## Sc$_4$GeS$_2$ in P2$_1$/m, monoclinic, neutral germanium monovacancy ($\mathrm{V_{Ge}}$), vs. pure elements, 28 atoms/cell
DFT (PBEsol) results
E$_{form}$: 2.79 eV

## Fe$_3$Co$_4$Ge$_2$ in P-3m1, trigonal, indium at the germanium position ($\mathrm{In_{Ge}}$), 1/8 substitution
r²SCAN+rVV10 results
DOS within ~0.4 eV of E$_F$: 0.382 states/eV per atom
degree of spin polarisation around E$_F$: -21.58 %
M$_{tot}$ per cell: 58.93 Bohr magnetons
largest single-site spin moment (m$_{max}$): 3.108 Bohr magnetons

## Mg3VRh4 in R-3m, (10-10) surface, 5.0 Å film
hybrid DFT (HSE06) results
calculated band gap: 0.00 eV

## BaSrNiF$_6$ in P3m1, trigonal
DFT (r2SCAN) results
bulk modulus: 85 GPa

## OsHBrCl$_5$ in Cm, monoclinic
HSE06+D3 results
density: 3.500 g/cc
mean NN distance: 2.025 Å
lattice parameter a: 6.604 Å
b-axis lattice constant: 10.94 Å
lattice constant c: 6.423 Å
conventional unit cell angle β: 113.6 deg

## PdAl$_2$ in Fm-3m, cubic, silver at the palladium position ($\mathrm{Ag_{Pd}}$), 1/8 substitution
TM results
DOS within ~0.4 eV of E$_F$: 0.392 states/eV per atom

## Co$_2$Al$_3$Si in Fd-3m, cubic, neutral interstitial carbon atom ($\mathrm{C_{i}}$), 24-atom supercell
mBEEF results
DOS within ~0.4 eV of E$_F$: 0.435 states/eV per atom

## InAl5N5As in P3m1
DFT (r2SCAN) results
DOS within ~0.4 eV of E$_F$: 0.090 states/eV per atom

## Pd$_2$Au$_3$CuSn$_6$(10-10) surface in P-3m1, trigonal, film 3.6 angstroms in thickness
PET-OMat-S (machine-learned potential) results
surface energy per unit area: 0.59 J m-2

## Ta$_5$WCo$_4$ in P4/mmm, tetragonal
DFT (PBEsol) results
mean atomic volume: 14.4 Å³ per atom

## YAlN2 in Pna21, Pb substituting for Y, 1 in 8
DD-r²SCANH results
remark: doubtful
calculated widest gap in the density of states around E$_F$: 1.450 eV

## Ga$_3$AlN$_3$P in R3m, rhombohedral
r²SCAN+SOC results
E$_f$: -0.57 eV atom⁻¹

## SrPt4Ga2 in P42/mnm
MACE-MPA-0 (machine-learned potential) results
Voigt–Reuss–Hill shear modulus: 44.28 GPa
Hill Young's modulus E$_H$: 119.3 GPa
elastic modulus C$_{11}$: 160.8 GPa
elastic modulus C$_{12}$: 111.5 GPa
elastic modulus C$_{13}$: 106.4 GPa
elastic modulus C$_{33}$: 201.8 GPa

## Cd$_2$ZnS$_2$Te(100) surface in Imm2, orthorhombic, film 6.2 angstroms in thickness
MACE-MPA-0 (machine-learned potential) results
remark: doubtful: the cells may differ in a second way, such as a distortion that only some of them made, so their differences needn't come from the stated change
surface energy per unit area: 0.27 J m-2

## Ge$_5$Si in R32, rhombohedral, tin at the silicon position ($\mathrm{Sn_{Si}}$), 1/8 substitution
DFT (PBEsol) results
calculated energy of the lowest unoccupied state relative to the highest occupied state: 0.000 eV

## InAuZrTe$_3$ in P-1, triclinic
hybrid DFT (HSE06) results
calculated energy of the lowest unoccupied state relative to the highest occupied state: 0.027 eV